{"compound": "Sc₃RuGaAl₂Ge₂", "space_group": "Amm2, #38", "method": "r²SCAN", "states at the Fermi level per eV per atom of its element (Sc 3d)": 0.41, "states at the Fermi level per eV per atom of its element (Ru 4d)": 0.20, "states at the Fermi level per eV per atom of its element (Ga 4s)": 0.014, "states at the Fermi level per eV per atom of its element (Ga 4p)": 0.11, "states at the Fermi level per eV per atom of its element (Al 3p)": 0.095, "states at the Fermi level per eV per atom of its element (Ge 4s)": 0.004}
{"compound": "K₃Li₂AlF₉", "space_group": "P3̄m1, #164", "method": "r²SCAN", "states at the Fermi level per eV per atom of its element (Al 3p)": 0.00, "states at the Fermi level per eV per atom of its element (F 2p)": 0.32}
{"compound": "MnCu3Au12", "space_group": "P4/mmm", "method": "r²SCAN", "states at the Fermi level per eV per atom of its element (Mn 3d)": 0.26, "states at the Fermi level per eV per atom of its element (Cu 3d)": 0.061, "states at the Fermi level per eV per atom of its element (Au 5d)": 0.11}
{"compound": "Na₃AuGe₄", "space_group": "Pmmn, #59", "method": "r²SCAN", "states at the Fermi level per eV per atom of its element (Au 5d)": 0.010, "states at the Fermi level per eV per atom of its element (Ge 4s)": 0.009, "states at the Fermi level per eV per atom of its element (Ge 4p)": 0.077}
{"compound": "TbCoSn₂", "space_group": "P1̄, #2", "method": "r²SCAN", "states at the Fermi level per eV per atom of its element (Tb 5d)": 0.29, "states at the Fermi level per eV per atom of its element (Co 3d)": 0.43, "states at the Fermi level per eV per atom of its element (Sn 5s)": 0.016, "states at the Fermi level per eV per atom of its element (Sn 5p)": 0.16}
{"compound": "ScMgCu₂", "space_group": "P4/mmm, #123", "method": "r²SCAN", "states at the Fermi level per eV per atom of its element (Sc 3d)": 0.92, "states at the Fermi level per eV per atom of its element (Cu 3d)": 0.092}
{"compound": "Zr₂MnIr₃Si₄", "space_group": "P4̄m2, #115", "method": "r²SCAN", "states at the Fermi level per eV per atom of its element (Zr 4d)": 0.60, "states at the Fermi level per eV per atom of its element (Mn 3d)": 0.34, "states at the Fermi level per eV per atom of its element (Ir 5d)": 0.27, "states at the Fermi level per eV per atom of its element (Si 3p)": 0.20}
{"compound": "Ba₃Sr₂Au₄", "space_group": "C2/m, #12", "method": "r²SCAN", "states at the Fermi level per eV per atom of its element (Ba 5d)": 0.73, "states at the Fermi level per eV per atom of its element (Sr 4d)": 0.55, "states at the Fermi level per eV per atom of its element (Au 5d)": 0.021}
{"compound": "NbCo₂Ir", "space_group": "P4/mmm, #123", "method": "r²SCAN", "states at the Fermi level per eV per atom of its element (Nb 4d)": 0.17, "states at the Fermi level per eV per atom of its element (Co 3d)": 0.76, "states at the Fermi level per eV per atom of its element (Ir 5d)": 0.36}
{"compound": "Fe₅PdPt₆", "space_group": "Cmmm, #65", "method": "r²SCAN", "states at the Fermi level per eV per atom of its element (Fe 3d)": 0.67, "states at the Fermi level per eV per atom of its element (Pd 4d)": 0.38, "states at the Fermi level per eV per atom of its element (Pt 5d)": 0.24}
{"compound": "K₃CaCe₂S₆", "space_group": "C2/m, #12", "method": "r2SCAN+rVV10", "states at the Fermi level per eV per atom of its element (Ca 3d)": 0.007, "states at the Fermi level per eV per atom of its element (Ce 5d)": 0.005, "states at the Fermi level per eV per atom of its element (Ce 4f)": 5.33, "states at the Fermi level per eV per atom of its element (S 3p)": 0.004}
{"compound": "Ti2PSe", "space_group": "R3m", "method": "r²SCAN", "states at the Fermi level per eV per atom of its element (Ti 3d)": 1.16, "states at the Fermi level per eV per atom of its element (P 3p)": 0.061, "states at the Fermi level per eV per atom of its element (Se 4p)": 0.091}